KHgTe (C2/m)
functional: PBEsol
compression modulus: 21 GPa

YNiS₃ (Pnma)
functional: PBEsol
DOS near EF (about ±0.4 eV): 0.460 states/eV per atom